First-principles data

Formula & Space group & Case & Functional & Remark & Result & observed \\
\hline
ZrN & Fm-3m, no. 225 & N vacancy at the cation-centered (111) coherent twin boundary & PBEsol on r²SCAN geometries & not checked against measurements; the reference site may not be converged & segregation energy at the site closest to the fault plane (negative = bound) -0.006 eV & - \\
elimination of a neutral H atom from gaseous GeH2(PH3)⁻ (a loosely bound anionic complex) to form GeH(PH3)⁻ & - & - & ωB97M-V//ωB97X-D3(BJ) & not checked against measurements; a ground state's spin is unsure & reaction energy for dissociation at 0 K 2.80 eV & - \\
AlB2-type HfB2 & P6/mmm & r2SCAN structure & PBEsol + Boltzmann transport with a constant mean free path & not checked against measurements & transverse ordinary magnetoresistance Δρ/ρ_0 (three-axis mean, B × mean free path = 100 T·nm) 1.8 %; transverse ordinary magnetoresistance Δρ/ρ_0 (three-axis mean, B × mean free path = 1000 T·nm) 75 %; longitudinal orbital MR ratio [ρ(B) − ρ(0)]/ρ(0) at Bℓ = 100 T nm, three-axis mean 1.5 %; longitudinal orbital MR ratio [ρ(B) − ρ(0)]/ρ(0) at Bℓ = 1000 T nm, three-axis mean 44 % & - \\
SiF3N(CH3)2* dissociation to N(CH3)2* and SiF3* on the silicon-terminated (021) surface of C49-phase TiSi2 (a < c < b setting) & - & - & rev-vdW-DF2 & this method missed its lab check; DFT didn't follow the whole path & activation energy from the adsorbed reactant 0.68 eV; transition-state energy referenced to the vapour-phase reactant 0.15 eV & - \\
LiMg2Tl & Fm-3m & r2SCAN structure & r²SCAN+SOC & the lattice has imaginary phonons at 295 K in one or more functionals & average carrier speed at the Fermi level 7.50 ×10⁵ m/s & - \\
one Pt atom on free-standing monolayer 1H-MoTe2 with two Te vacancies, one in each face and as close as they can be & - & at the transition state for passing through & r²SCAN+rVV10 & - & magnitude of z relative to the sheet midplane 1.46 Å; atoms-in-molecules (AIM) charge on Pt -0.75 e; Hirshfeld spin population of Pt, N↑ − N↓ 0.05 μB; total magnetization 0 μB; nearest-neighbor Pt–Mo distance 2.54 Å; deformation energy of the sheet 1.72 eV & - \\
InAl7N8 & Cm & interstitial As, an ordered alloy & r²SCAN & - & QTAIM charge of the As atom with the defect in the +3 charge state 1.13 e; QTAIM charge of the As atom with the defect in the +1 charge state -0.08 e; QTAIM charge of the As atom with the defect in the 0 charge state -0.47 e; QTAIM charge of the As atom with the defect in the -1 charge state -1.01 e & - \\
oxidative attack of H2O2 on the Ga–As bond of the GaCl2(H2O)–AsH2 cluster model of GaAs in water & - & extra explicit H2O: 3, etchant: 1 mol/L, path: alternative to lowest found, mechanism: multistep oxidation & PBE0-D3(BJ)/SMD//B3LYP-D4 & this method missed its lab check; the metal has fewer neighbors than in many solids, so may react far more easily than its film; the metal may hold too few waters; ωB97M-V's barriers on metals are below measured ones & effective activation Gibbs energy at 25 °C (maximum rise above the lowest preceding minimum, reactants included) 78.1 kJ mol⁻¹ & - \\
the gas-phase ion-pair formation e⁻ + GeMe3(StBu) → GeMe3⁺ + StBu⁻ + e⁻ & - & - & ωB97M-V//ωB97X-D3(BJ) & not checked against measurements & E_th (thermochemical, 0 K) 7.59 eV & - \\
a-InGaZnO (In:Ga:Zn = 2:1:1) & - & O atom (bonded to 2 In and 1 Zn; 3.28 Å from the defect) at an O vacancy holding two H (charge +2; as one H on metal and a hydroxyl; the missing O was bonded to 1 In, 1 Ga and 2 Zn; nearest metals In at 1.8 Å, Zn at 2.0 Å, Zn at 2.2 Å, Ga at 2.4 Å and Zn at 3.6 Å) & HSE06 on r²SCAN geometries & such values missed their lab check; a learned potential made the glass & C_Q(¹⁷O) 5.26 MHz & - \\
polar orthorhombic (Pca21) Hf0.5Zr0.5O2 with Sc on 6.25% of the cation sites and compensating vacancies on 1.56% of the O sites & - & stress-free, one quasi-random Hf15Zr15Sc2O63 cell & r²SCAN+rVV10 & - & average transverse effective charge Z*_T of Sc 3.92 e; average transverse effective charge Z*_T of Hf 5.21 e; average transverse effective charge Z*_T of Zr 5.30 e; average transverse effective charge Z*_T of O -2.63 e & - \\
the gas-phase dissociative ionization e⁻ + TeOF3 → TeF3 + O⁺ + 2 e⁻ & - & - & CCSD(T)//ωB97X-D3(BJ) & not checked against measurements & E_th (thermochemical, 0 K) 16.49 eV & - \\
amorphous SiO2 with 4.1 OH per nm² & - & reaction O-H* + RuO4 → O-RuO3(OH)* at a full inhibitor layer of benzotriazole (bound by benzotriazole + OH* → C6H4N3* + H2O; 2.1 per nm²), less one molecule per cell,, 1.45 nm² cell, gas at 10 Pa & transition-state theory on optB88-vdW//r²SCAN+rVV10 & not checked against measurements; one patch of a glass that a learned potential made; the reference layer relaxed to a lower form; the slab has a lower form; with estimated vibrations & lg(k/s⁻¹) for the reaction starting from the adsorbed state, 250 °C 0.1 & - \\
neutral Sb atom interacting with a neutral Bi atom in vacuum & - & b = 0 trajectory on the lowest electronic state found, as a function of relative translational energy & scalar-relativistic ωB97M-V & not checked against measurements; lacks spin-orbit coupling, which matters here & closest-approach distance at 1 eV 2.077 Å; closest-approach distance at 3 eV 1.994 Å; closest-approach distance at 10 eV 1.821 Å; closest-approach distance at 30 eV 1.592 Å; closest-approach distance at 100 eV 1.305 Å & - \\
gaseous AlCl2(NMe3) & - & name: dichloro(trimethylamine)aluminium & binary-encounter-Bethe (BEB) theory on Hartree-Fock orbitals with an ωB97M-V threshold & not checked against measurements & peak electron-impact total ionization cross section (TICS) 19.2 Å²; electron energy E_max at peak ionization cross section 70 eV & - \\
CH3NCH2CH* → CH3N* + CH2CH* on Ni/Si-terminated NiSi(111) & - & - & r²SCAN+rVV10//rev-vdW-DF2 & not checked against measurements & ΔE of reaction with adsorbates at infinite separation -0.70 eV & - \\
neutral Cr atom interacting with a neutral Sn atom in vacuum & - & lowest-energy electronic solution found, classical scattering integral over the repulsive part of the pair potential, Cr impact on Sn at rest, energy as E_lab & scalar-relativistic r²SCAN & not checked against measurements & nuclear contribution to the stopping cross section at 144 eV 277 eV Å²; nuclear contribution to the stopping cross section at 431 eV 505 eV Å²; nuclear contribution to the stopping cross section at 1438 eV 878 eV Å²; nuclear contribution to the stopping cross section at 4314 eV 1390 eV Å² & - \\
2-atom Mo cluster on CH3-covered Si(111) with full coverage of one CH3 on each top-layer Si atom & - & most stable configuration found, no reaction with the surface & HSE06+D3(BJ)//r²SCAN+rVV10 & the same calculation in r2SCAN+rVV10 missed its lab check; rests on an intact structure that is metastable against reacting with the surface & mean adsorption energy per atom relative to free atoms (positive = exothermic) 1.47 eV & - \\
F segregated at the Σ9 (221)[1-10] symmetric tilt grain boundary in fcc Cu & - & 1 solute atom per 0.77 nm² & r²SCAN & this method missed its lab check & minimum segregation energy over all sites, relative to a substitutional site in bulk Cu (negative if bound) -0.73 eV & - \\
Al & Fm-3m & (301) surface, unreconstructed, vicinal to (100) & PBEsol & not checked against measurements & workfunction 4.25 eV & Al (fcc, Fm-3m): work function = 4.2 eV (photoelectric) \\
BuPO3H2 adsorbed on Ru(0001), with a quarter layer of O in hcp hollows (2×2) & - & undissociated, 0.57 molecules/nm² & r²SCAN+rVV10 & - & net Bader charge of the adsorbate 0.07 e; Φ(with adsorbate) − Φ(without adsorbate) -0.52 eV & - \\
a-InGaZnO4 (cooling rate 270 K/ps) & - & H atom (neighbours In at 1.92 Å (which has 3 O), In at 1.93 Å (4 O); nearest O at 2.59 and 2.63 Å) at an O vacancy holding one H (charge 0; as H on metal; the missing O was bonded to 2 In and 1 Zn; nearest metals In at 1.8 Å, In at 2.0 Å, In at 2.6 Å, Ga at 3.2 Å and Ga at 3.3 Å) & r²SCAN & a learned potential made the glass; this form is never the stable one in HSE06 & s-channel spin population in the atom's projector augmented-wave sphere 0.017 electrons & - \\
orthorhombic Ta3N5 & - & interstitial Zn & DD-RSH-CAM & a further charge may be stable; a lower state may be missing; this method missed its lab check & upper limit of the stable charge-state range 2 e; lower limit of the stable charge states 0.00 e & - \\
monoclinic HfO2 & P21/c & interstitial C, charge +1, spin 1/2, about C1 symmetry, nucleus: Hf with 7 O at 2.04 to 2.32 Å, 3.35 Å from the atom with the most spin & r²SCAN on HSE06 geometries & - & net spin within the atom's Voronoi cell 0.011 electrons & - \\
β-Si3N4(0001) with 6.0 OH/nm² and 6.0 NH/nm² & - & reaction OH* + BuSH → SBu* + H2O (BuSH = butanethiol), 1.50 nm² periodic slab model & HSE06-D3(BJ)//r²SCAN+rVV10 & not checked against measurements; the slab has a lower form & adsorbed-product state energy with respect to the isolated reactants 0.17 eV; reaction energy from the separated reactants to the separated products 0.60 eV; reaction energy from the separated reactants to the separated products, with the surface annealed 0.19 eV; desorption energy E_des of the gas-phase product 0.43 eV & - \\
TiN(111) with θ(O) = 1 at the next N sites and θ(H) = 1/3 on top of the O & - & reaction Mo(CO)6 → Mo(CO)5* + CO, 0.93 nm² periodic slab model & r²SCAN+rVV10 & this method missed its lab check on barriers; the saddle may be that of another motion & E_a from the adsorbed state 1.33 eV; transition-state energy relative to the separated reactants 0.80 eV & - \\
the gas-phase silylation Pt(CH3)2(cod) + SiH4 → Pt(SiH3)(CH3)(cod) + CH4 & - & cod: 1,5-cyclooctadiene & ωB97M-V//ωB97X-D3(BJ) & not checked against measurements & relative enthalpy ΔH of the singlet TS in step 2 of 2 at 298 K (separated reactants as zero) 69.9 kJ mol⁻¹ & - \\
bond scission of adsorbed Al(CH3)F that gives AlF* and CH3* on the Al-terminated (110) surface of Al3Ta & - & - & harmonic transition-state theory on optB88-vdW//rev-vdW-DF2 & the same calculation in rev-vdW-DF2 missed its lab check on barriers; the saddle has no imaginary mode on a rigid slab & log10 of the forward rate coefficient in s⁻¹ at 200 °C 3.7; log10 of the forward rate coefficient in s⁻¹ at 300 °C 5.3; log10 of the forward rate coefficient in s⁻¹ at 400 °C 6.5; lg(k_rev/s⁻¹) at 300 °C, site-normalised, unit coverages 11.4 & - \\
gas-phase dissociative ionization e⁻ + ZrCl(OEt) → Zr(OEt)⁺ + Cl + 2 e⁻ & - & - & r²SCAN-D4//ωB97X-D3(BJ) & not checked against measurements; a ground state's spin is unsure & E_th (thermochemical, 0 K) 11.06 eV & - \\
clean Mo(110) surface & - & MoOF4 adsorbed on a full inhibitor layer of acetylacetone (enol) (bound by Hacac → C5H7O2* + ½ H2; 3.3 per nm²), less one molecule per cell,, 1.54 nm² periodic slab model & r²SCAN+rVV10 & - & nearest-neighbor distance from the molecule's O to surface Mo 2.09 Å; nearest-neighbor distance from the molecule's F to surface Mo 2.02 Å; h(Mo) of the precursor above the uppermost heavy atom of the unperturbed layer -0.6 Å; sum of the Bader net atomic charges over the adsorbed molecule -1.62 e & - \\
the reaction Ta(CH3O)(NH3)* → Ta(CH3OH)(NH2)* on N-terminated ε-TaN(10-11) & - & - & RPBE//rev-vdW-DF2 & - & activation energy from the adsorbed reactant 1.24 eV & - \\
aqueous-phase conversion of [TiCl(OH)3(H2O)2] to [TiOCl2(H2O)3] with uptake of Cl⁻ and H⁺ and release of H2O & - & - & r²SCAN-D4/SMD//B3LYP-D4 with 12 explicit outer waters & not checked against measurements, and ωB97M-V/SMD's mean absolute error on binding constants is 1.8 log units & log K at 25 °C -0.4 & - \\